{"formula": "C10H15As5Cu2FeI2", "sg": "P-1", "xc": "r2SCAN+rVV10", "formation enthalpy [eV atom⁻¹]": -0.10}
{"formula": "BrCl2Li3", "sg": "Fdd2", "xc": "DFT (r2SCAN)", "formation enthalpy [eV atom⁻¹]": -1.95}